Calculated properties

We ran GGA-PBEsol on perovskite PrAlO3 (stress-free, space group R-3c, pseudocubic axes a ≤ b ≤ c) (remark: the same calculation in r2SCAN+rVV10 missed its lab check) and found that its frequency of the soft mode polarized along a is 153 1/cm, its soft-mode frequency along the b axis is 153 1/cm, its soft phonon frequency for polarization along c is 153 1/cm, its soft-mode share of the a-axis lattice permittivity is 0.38, its relative weight of the soft mode in the phonon part of the permittivity (E ∥ b) is 0.38 and its relative contribution of the soft mode to the lattice dielectric constant along c is 0.38.
When perovskite SrTiO3 with 4 Ba for Sr in 8 formula units (one quasi-random cell, (110) film at +2% biaxial strain, space group Cc, pseudocubic axes a ≤ b) is calculated with LDA (remark: the same calculation in r2SCAN+rVV10 missed its lab check; for one orientation of the dopants; the cell is polar, so this may be a frozen ferroelectric's response; r2SCAN+rVV10 missed a lab check of how strain shifts anatase's soft mode; omits the quantum motion that keeps real SrTiO3 non-polar), the frequency of the soft mode polarized along a is 80 1/cm, the soft-mode frequency along the b axis is 80 1/cm, the soft phonon frequency for polarization along c is 80 1/cm, the soft-mode share of the a-axis lattice permittivity is 0.18, the relative weight of the soft mode in the phonon part of the permittivity (E ∥ b) is 0.18 and the relative contribution of the soft mode to the lattice dielectric constant along c is 0.19.
We ran r²SCAN+rVV10 on an anatase-phase TiO$_{2}$/ZrO$_{2}$ superlattice with (001) interfaces (3 and 1 cation planes in turn, stress-free, space group C2, the ideal anatase cell's axes a ≤ b) (remark: this method missed its lab check; the cell is polar, so this may be a frozen ferroelectric's response; its symmetry isn't settled) and found that its frequency of the soft mode polarized along a is 238 1/cm, its soft-mode frequency along the b axis is 238 1/cm, its soft phonon frequency for polarization along c is 344 1/cm, its soft-mode share of the a-axis lattice permittivity is 0.22, its relative weight of the soft mode in the phonon part of the permittivity (E ∥ b) is 0.22 and its relative contribution of the soft mode to the lattice dielectric constant along c is 0.40.
When an anatase TiO$_{2}$ supercell of 8 formula units with 1 Ti replaced by Gd and 1 H added interstitially (most stable configuration found, fully relaxed cell, P1 symmetry, ideal anatase axes with a ≤ b) is calculated with GGA-PBEsol (remark: the same calculation in r2SCAN+rVV10 missed its lab check; the cell is polar, so this may be a frozen ferroelectric's response), the frequency of the soft mode polarized along a is 257 1/cm, the soft-mode frequency along the b axis is 79 1/cm, the soft phonon frequency for polarization along c is 301 1/cm, the soft-mode share of the a-axis lattice permittivity is 0.13, the relative weight of the soft mode in the phonon part of the permittivity (E ∥ b) is 0.49 and the relative contribution of the soft mode to the lattice dielectric constant along c is 0.11.
When perovskite SrTiO3 with 1 Ce for Ti in 4 formula units (stress-free, space group P1, pseudocubic axes a ≤ b ≤ c) is calculated with LDA (remark: the same calculation in r2SCAN+rVV10 missed its lab check; the cell is polar, so this may be a frozen ferroelectric's response; omits the quantum motion that keeps real SrTiO3 non-polar), the frequency of the soft mode polarized along a is 192 1/cm, the soft-mode frequency along the b axis is 78 1/cm, the soft phonon frequency for polarization along c is 78 1/cm, the soft-mode share of the a-axis lattice permittivity is 0.25, the relative weight of the soft mode in the phonon part of the permittivity (E ∥ b) is 0.11 and the relative contribution of the soft mode to the lattice dielectric constant along c is 0.25.
When perovskite-type SrTiO$_{3}$ ((111) film clamped to the lattice of LaNiO3, space group C2/m, pseudocubic axes a ≤ b ≤ c) is calculated with r²SCAN+rVV10 (remark: this method missed its lab check; r2SCAN+rVV10 missed a lab check of how strain shifts anatase's soft mode; omits the quantum motion that keeps real SrTiO3 non-polar), the frequency of the soft mode polarized along a is 84 1/cm, the soft-mode frequency along the b axis is 84 1/cm, the soft phonon frequency for polarization along c is 84 1/cm, the soft-mode share of the a-axis lattice permittivity is 0.58, the relative weight of the soft mode in the phonon part of the permittivity (E ∥ b) is 0.50 and the relative contribution of the soft mode to the lattice dielectric constant along c is 0.50.
We ran r²SCAN+rVV10 on Sc-doped, O-deficient anatase TiO$_{2}$ (4 Sc_Ti + 2 V_O in 8 f.u.) (most stable ordering identified (C2/m), optimized at zero stress, undistorted anatase axes labeled so that a ≤ b) (remark: this method missed its lab check; the anatase cell is partly reconstructed) and found that its frequency of the soft mode polarized along a is 152 1/cm, its soft-mode frequency along the b axis is 323 1/cm, its soft phonon frequency for polarization along c is 323 1/cm, its soft-mode share of the a-axis lattice permittivity is 0.13, its relative weight of the soft mode in the phonon part of the permittivity (E ∥ b) is 0.39 and its relative contribution of the soft mode to the lattice dielectric constant along c is 0.28.
We ran LDA on CaTiO$_{3}$ (perovskite, 8 f.u. cell, 1 Zr in place of Ti) (stress-free, space group P1, pseudocubic axes a ≤ b ≤ c) (remark: the same calculation in r2SCAN+rVV10 missed its lab check; the cell is polar, so this may be a frozen ferroelectric's response) and found that its frequency of the soft mode polarized along a is 73 1/cm, its soft-mode frequency along the b axis is 66 1/cm, its soft phonon frequency for polarization along c is 91 1/cm, its soft-mode share of the a-axis lattice permittivity is 0.15, its relative weight of the soft mode in the phonon part of the permittivity (E ∥ b) is 0.47 and its relative contribution of the soft mode to the lattice dielectric constant along c is 0.42.
We ran r²SCAN+rVV10 on rutile-phase TiO$_{2}$ doped substitutionally with 2 Y in place of Ti and interstitially with 2 Li per 8 formula units (lowest arrangement found, stress-free, space group Ima2, the ideal rutile cell's axes a ≤ b) (remark: this method missed its lab check; functionals disagree on how polar it is; the cell is polar, so this may be a frozen ferroelectric's response; undoped rutile TiO2 comes out much too soft) and found that its frequency of the soft mode polarized along a is 99 1/cm, its soft-mode frequency along the b axis is 99 1/cm, its soft phonon frequency for polarization along c is 115 1/cm, its soft-mode share of the a-axis lattice permittivity is 0.10, its relative weight of the soft mode in the phonon part of the permittivity (E ∥ b) is 0.10 and its relative contribution of the soft mode to the lattice dielectric constant along c is 0.38.
When rutile TiO2 with 2 Al for Ti and 1 O vacancy in 16 formula units (lowest arrangement found, (101) film clamped to the lattice of SnO2, space group P1, the ideal rutile cell's axes) is calculated with LDA (remark: the same calculation in r2SCAN+rVV10 missed its lab check; the rutile cell can't hold a distortion that may lower it; for one orientation of the dopants; r2SCAN+rVV10 missed a lab check of how strain shifts anatase's soft mode; undoped rutile TiO2 comes out much too soft), the frequency of the soft mode polarized along a is 56 1/cm, the soft-mode frequency along the b axis is 56 1/cm, the soft phonon frequency for polarization along c is 56 1/cm, the soft-mode share of the a-axis lattice permittivity is 0.63, the relative weight of the soft mode in the phonon part of the permittivity (E ∥ b) is 0.59 and the relative contribution of the soft mode to the lattice dielectric constant along c is 0.16.
When a (110) superlattice of rutile TiO2 and HfO2 (2 and 1 cation planes in turn, stress-free, space group P-1, the ideal rutile cell's axes a ≤ b) is calculated with GGA-PBEsol (remark: the same calculation in r2SCAN+rVV10 missed its lab check; the rutile cell can't hold a distortion that may lower it; undoped rutile TiO2 comes out much too soft), the frequency of the soft mode polarized along a is 162 1/cm, the soft-mode frequency along the b axis is 162 1/cm, the soft phonon frequency for polarization along c is 75 1/cm, the soft-mode share of the a-axis lattice permittivity is 0.50, the relative weight of the soft mode in the phonon part of the permittivity (E ∥ b) is 0.57 and the relative contribution of the soft mode to the lattice dielectric constant along c is 0.19.
When N/F co-substituted anatase TiO$_{2}$ with 1 N and 1 F on the O sublattice per 8 f.u. (lowest arrangement found, stress-free, space group Cmm2, the ideal anatase cell's axes a ≤ b) is calculated with GGA-PBEsol (remark: the same calculation in r2SCAN+rVV10 missed its lab check), the frequency of the soft mode polarized along a is 249 1/cm, the soft-mode frequency along the b axis is 132 1/cm, the soft phonon frequency for polarization along c is 280 1/cm, the soft-mode share of the a-axis lattice permittivity is 0.55, the relative weight of the soft mode in the phonon part of the permittivity (E ∥ b) is 0.17 and the relative contribution of the soft mode to the lattice dielectric constant along c is 0.12.
When perovskite LaAlO3 ((111) film at -2% biaxial strain, space group C2/m, pseudocubic axes a ≤ b ≤ c) is calculated with LDA (remark: the same calculation in r2SCAN+rVV10 missed its lab check; r2SCAN+rVV10 missed a lab check of how strain shifts anatase's soft mode), the frequency of the soft mode polarized along a is 185 1/cm, the soft-mode frequency along the b axis is 185 1/cm, the soft phonon frequency for polarization along c is 185 1/cm, the soft-mode share of the a-axis lattice permittivity is 0.46, the relative weight of the soft mode in the phonon part of the permittivity (E ∥ b) is 0.20 and the relative contribution of the soft mode to the lattice dielectric constant along c is 0.17.
When perovskite-type SrSnO$_{3}$ (coherently strained (111) film, biaxial ε$_{∥}$ = +2%, P21/c symmetry, referred to pseudocubic axes with c ≥ b ≥ a) is calculated with LDA (remark: the same calculation in r2SCAN+rVV10 missed its lab check; r2SCAN+rVV10 missed a lab check of how strain shifts anatase's soft mode), the frequency of the soft mode polarized along a is 151 1/cm, the soft-mode frequency along the b axis is 151 1/cm, the soft phonon frequency for polarization along c is 136 1/cm, the soft-mode share of the a-axis lattice permittivity is 0.11, the relative weight of the soft mode in the phonon part of the permittivity (E ∥ b) is 0.11 and the relative contribution of the soft mode to the lattice dielectric constant along c is 0.26.
When rutile-phase TiO$_{2}$ doped substitutionally with 1 Sc in place of Ti and interstitially with 1 H per 8 formula units (lowest-energy configuration in the search, zero-stress geometry, symmetry P1, a ≤ b along the parent rutile axes) is calculated with LDA (remark: the same calculation in r2SCAN+rVV10 missed its lab check; undoped rutile TiO2 comes out much too soft), the frequency of the soft mode polarized along a is 80 1/cm, the soft-mode frequency along the b axis is 176 1/cm, the soft phonon frequency for polarization along c is 209 1/cm, the soft-mode share of the a-axis lattice permittivity is 0.11, the relative weight of the soft mode in the phonon part of the permittivity (E ∥ b) is 0.56 and the relative contribution of the soft mode to the lattice dielectric constant along c is 0.38.
When a perovskite-type SrTiO$_{3}$/LaAlO$_{3}$ superlattice with (001) interfaces (3/1 periodicity in cation planes, stress-free P4bm structure, pseudocubic frame with a ≤ b) is calculated with GGA-PBEsol (remark: the same calculation in r2SCAN+rVV10 missed its lab check; omits the quantum motion that keeps real SrTiO3 non-polar), the frequency of the soft mode polarized along a is 44 1/cm, the soft-mode frequency along the b axis is 44 1/cm, the soft phonon frequency for polarization along c is 133 1/cm, the soft-mode share of the a-axis lattice permittivity is 0.11, the relative weight of the soft mode in the phonon part of the permittivity (E ∥ b) is 0.11 and the relative contribution of the soft mode to the lattice dielectric constant along c is 0.12.
We ran r²SCAN+rVV10 on perovskite SrHfO3 with 1 Al for Hf and 1 Nb for Hf in 8 formula units (lowest arrangement found, stress-free, space group P-1, pseudocubic axes a ≤ b ≤ c) (remark: this method missed its lab check) and found that its frequency of the soft mode polarized along a is 73 1/cm, its soft-mode frequency along the b axis is 73 1/cm, its soft phonon frequency for polarization along c is 73 1/cm, its soft-mode share of the a-axis lattice permittivity is 0.13, its relative weight of the soft mode in the phonon part of the permittivity (E ∥ b) is 0.26 and its relative contribution of the soft mode to the lattice dielectric constant along c is 0.14.
When SrTiO$_{3}$ (perovskite, 8 f.u. cell, 1 C in place of Ti) (stress-free, space group P1, pseudocubic axes a ≤ b ≤ c) is calculated with GGA-PBEsol (remark: the same calculation in r2SCAN+rVV10 missed its lab check; the cell is polar, so this may be a frozen ferroelectric's response; omits the quantum motion that keeps real SrTiO3 non-polar), the frequency of the soft mode polarized along a is 89 1/cm, the soft-mode frequency along the b axis is 94 1/cm, the soft phonon frequency for polarization along c is 44 1/cm, the soft-mode share of the a-axis lattice permittivity is 0.24, the relative weight of the soft mode in the phonon part of the permittivity (E ∥ b) is 0.12 and the relative contribution of the soft mode to the lattice dielectric constant along c is 0.11.
When Ruddlesden-Popper Sr3Ti2O7 with 1 Ba for Sr in 2 formula units (stress-free, space group Cmmm, the ideal Ruddlesden-Popper cell's axes a ≤ b) is calculated with GGA-PBEsol (remark: the same calculation in r2SCAN+rVV10 missed its lab check), the frequency of the soft mode polarized along a is 80 1/cm, the soft-mode frequency along the b axis is 80 1/cm, the soft phonon frequency for polarization along c is 195 1/cm, the soft-mode share of the a-axis lattice permittivity is 0.38, the relative weight of the soft mode in the phonon part of the permittivity (E ∥ b) is 0.38 and the relative contribution of the soft mode to the lattice dielectric constant along c is 0.26.
When In/Ta co-substituted anatase TiO$_{2}$ with 4 In and 4 Ta on the Ti sublattice per 8 f.u. (most stable ordering identified (P2/c), optimized at zero stress, undistorted anatase axes labeled so that a ≤ b) is calculated with r²SCAN+rVV10 (remark: this method missed its lab check), the frequency of the soft mode polarized along a is 217 1/cm, the soft-mode frequency along the b axis is 217 1/cm, the soft phonon frequency for polarization along c is 280 1/cm, the soft-mode share of the a-axis lattice permittivity is 0.12, the relative weight of the soft mode in the phonon part of the permittivity (E ∥ b) is 0.12 and the relative contribution of the soft mode to the lattice dielectric constant along c is 0.14.
When anatase TiO2 with 2 Al for Ti and 1 O vacancy in 16 formula units (one quasi-random cell, stress-free, space group P1, the ideal anatase cell's axes a ≤ b) is calculated with GGA-PBEsol (remark: the same calculation in r2SCAN+rVV10 missed its lab check), the frequency of the soft mode polarized along a is 147 1/cm, the soft-mode frequency along the b axis is 262 1/cm, the soft phonon frequency for polarization along c is 310 1/cm, the soft-mode share of the a-axis lattice permittivity is 0.09, the relative weight of the soft mode in the phonon part of the permittivity (E ∥ b) is 0.10 and the relative contribution of the soft mode to the lattice dielectric constant along c is 0.13.
We ran LDA on perovskite CaGeO3 (stress-free, space group Pnma, pseudocubic axes a ≤ b ≤ c) (remark: the same calculation in r2SCAN+rVV10 missed its lab check) and found that its frequency of the soft mode polarized along a is 222 1/cm, its soft-mode frequency along the b axis is 282 1/cm, its soft phonon frequency for polarization along c is 282 1/cm, its soft-mode share of the a-axis lattice permittivity is 0.27, its relative weight of the soft mode in the phonon part of the permittivity (E ∥ b) is 0.25 and its relative contribution of the soft mode to the lattice dielectric constant along c is 0.25.
We ran r²SCAN+rVV10 on a perovskite-type SrTiO$_{3}$/CaZrO$_{3}$ superlattice with (111) interfaces (3 and 1 cation planes in turn, stress-free, space group R3, pseudocubic axes a ≤ b ≤ c) (remark: this method missed its lab check; the cell is polar, so this may be a frozen ferroelectric's response; omits the quantum motion that keeps real SrTiO3 non-polar) and found that its frequency of the soft mode polarized along a is 173 1/cm, its soft-mode frequency along the b axis is 173 1/cm, its soft phonon frequency for polarization along c is 173 1/cm, its soft-mode share of the a-axis lattice permittivity is 0.27, its relative weight of the soft mode in the phonon part of the permittivity (E ∥ b) is 0.28 and its relative contribution of the soft mode to the lattice dielectric constant along c is 0.15.
When SrTiO$_{3}$ (perovskite, 4 f.u. cell, 1 Zr in place of Ti) ((001) epilayer with +2% biaxial strain, sp. gr. P1, pseudocubic a ≤ b) is calculated with GGA-PBEsol (remark: the same calculation in r2SCAN+rVV10 missed its lab check; for one orientation of the dopants; the cell is polar, so this may be a frozen ferroelectric's response; r2SCAN+rVV10 missed a lab check of how strain shifts anatase's soft mode; omits the quantum motion that keeps real SrTiO3 non-polar), the frequency of the soft mode polarized along a is 67 1/cm, the soft-mode frequency along the b axis is 57 1/cm, the soft phonon frequency for polarization along c is 114 1/cm, the soft-mode share of the a-axis lattice permittivity is 0.15, the relative weight of the soft mode in the phonon part of the permittivity (E ∥ b) is 0.25 and the relative contribution of the soft mode to the lattice dielectric constant along c is 0.25.
We ran LDA on perovskite SrTiO$_{3}$ with 1 Zn substituting for Ti and 1 O vacancy per 4 formula units (minimum-energy configuration among those sampled, fully optimized, Cm symmetry, a ≤ b ≤ c in pseudocubic notation) (remark: the same calculation in r2SCAN+rVV10 missed its lab check; the cell is polar, so this may be a frozen ferroelectric's response; omits the quantum motion that keeps real SrTiO3 non-polar) and found that its frequency of the soft mode polarized along a is 84 1/cm, its soft-mode frequency along the b axis is 118 1/cm, its soft phonon frequency for polarization along c is 111 1/cm, its soft-mode share of the a-axis lattice permittivity is 0.11, its relative weight of the soft mode in the phonon part of the permittivity (E ∥ b) is 0.34 and its relative contribution of the soft mode to the lattice dielectric constant along c is 0.27.
When a superlattice of alternating rutile TiO$_{2}$ and HfO$_{2}$ layers in the (100) orientation (3/1 cation-layer stacking, stress-free, P2 symmetry, ideal rutile axes) is calculated with r²SCAN+rVV10 (remark: this method missed its lab check; the cell is polar, so this may be a frozen ferroelectric's response; undoped rutile TiO2 comes out much too soft), the frequency of the soft mode polarized along a is 165 1/cm, the soft-mode frequency along the b axis is 165 1/cm, the soft phonon frequency for polarization along c is 93 1/cm, the soft-mode share of the a-axis lattice permittivity is 0.32, the relative weight of the soft mode in the phonon part of the permittivity (E ∥ b) is 0.36 and the relative contribution of the soft mode to the lattice dielectric constant along c is 0.28.
We ran r²SCAN+rVV10 on rutile TiO$_{2}$ with 1 Ti replaced by Si in a supercell of 8 formula units ((110)-oriented film under -2% epitaxial strain, C2/m symmetry, axes of the ideal rutile cell, a ≤ b) (remark: this method missed its lab check; for one orientation of the dopants; r2SCAN+rVV10 missed a lab check of how strain shifts anatase's soft mode; undoped rutile TiO2 comes out much too soft) and found that its frequency of the soft mode polarized along a is 81 1/cm, its soft-mode frequency along the b axis is 81 1/cm, its soft phonon frequency for polarization along c is 252 1/cm, its soft-mode share of the a-axis lattice permittivity is 0.31, its relative weight of the soft mode in the phonon part of the permittivity (E ∥ b) is 0.31 and its relative contribution of the soft mode to the lattice dielectric constant along c is 0.22.
We ran GGA-PBEsol on rutile TiO$_{2}$ with 6 Ti replaced by Hf in a supercell of 8 formula units (one SQS supercell relaxed to zero stress, Cm symmetry, parent rutile axes, a ≤ b) (remark: the same calculation in r2SCAN+rVV10 missed its lab check; the cell is polar, so this may be a frozen ferroelectric's response; undoped rutile TiO2 comes out much too soft) and found that its frequency of the soft mode polarized along a is 163 1/cm, its soft-mode frequency along the b axis is 163 1/cm, its soft phonon frequency for polarization along c is 251 1/cm, its soft-mode share of the a-axis lattice permittivity is 0.13, its relative weight of the soft mode in the phonon part of the permittivity (E ∥ b) is 0.13 and its relative contribution of the soft mode to the lattice dielectric constant along c is 0.31.
We ran GGA-PBEsol on anatase TiO$_{2}$:Al,V (1 Al and 1 V at Ti sites, 16-formula-unit cell) (most stable configuration found, fully relaxed cell, P1 symmetry, ideal anatase axes with a ≤ b) (remark: the same calculation in r2SCAN+rVV10 missed its lab check; the cell is polar, so this may be a frozen ferroelectric's response) and found that its frequency of the soft mode polarized along a is 200 1/cm, its soft-mode frequency along the b axis is 253 1/cm, its soft phonon frequency for polarization along c is 326 1/cm, its soft-mode share of the a-axis lattice permittivity is 0.13, its relative weight of the soft mode in the phonon part of the permittivity (E ∥ b) is 0.36 and its relative contribution of the soft mode to the lattice dielectric constant along c is 0.14.
When SrTiO$_{3}$ (perovskite, 8 f.u. cell, 4 Ca in place of Sr) (one quasi-random cell, (001) film clamped to the lattice of SrRuO3, space group Pm, pseudocubic axes a ≤ b) is calculated with r²SCAN+rVV10 (remark: this method missed its lab check; the perovskite cell's tilts and polarity may come from its cation order; for one orientation of the dopants; the cell is polar, so this may be a frozen ferroelectric's response; r2SCAN+rVV10 missed a lab check of how strain shifts anatase's soft mode; omits the quantum motion that keeps real SrTiO3 non-polar), the frequency of the soft mode polarized along a is 184 1/cm, the soft-mode frequency along the b axis is 60 1/cm, the soft phonon frequency for polarization along c is 101 1/cm, the soft-mode share of the a-axis lattice permittivity is 0.13, the relative weight of the soft mode in the phonon part of the permittivity (E ∥ b) is 0.68 and the relative contribution of the soft mode to the lattice dielectric constant along c is 0.22.
We ran GGA-PBEsol on SrTiO$_{3}$ (perovskite, 4 f.u. cell, 3 Ba in place of Sr) (lowest arrangement found, (001) film clamped to the lattice of SrVO3, space group P4mm, pseudocubic axes a ≤ b) (remark: the same calculation in r2SCAN+rVV10 missed its lab check; functionals give different forms of the perovskite cell; for one orientation of the dopants; the cell is polar, so this may be a frozen ferroelectric's response; r2SCAN+rVV10 missed a lab check of how strain shifts anatase's soft mode; omits the quantum motion that keeps real SrTiO3 non-polar) and found that its frequency of the soft mode polarized along a is 177 1/cm, its soft-mode frequency along the b axis is 177 1/cm, its soft phonon frequency for polarization along c is 160 1/cm, its soft-mode share of the a-axis lattice permittivity is 0.14, its relative weight of the soft mode in the phonon part of the permittivity (E ∥ b) is 0.14 and its relative contribution of the soft mode to the lattice dielectric constant along c is 0.56.
When a rutile cell of 8 TiO$_{2}$ formula units in which 1 Y and 1 Sb occupy Ti sites (lowest-energy configuration found, zero stress, space group C2/m, axes of the ideal rutile cell with a ≤ b) is calculated with r²SCAN+rVV10 (remark: this method missed its lab check; functionals disagree on whether it's polar; undoped rutile TiO2 comes out much too soft), the frequency of the soft mode polarized along a is 17 1/cm, the soft-mode frequency along the b axis is 17 1/cm, the soft phonon frequency for polarization along c is 69 1/cm, the soft-mode share of the a-axis lattice permittivity is 0.54, the relative weight of the soft mode in the phonon part of the permittivity (E ∥ b) is 0.54 and the relative contribution of the soft mode to the lattice dielectric constant along c is 0.81.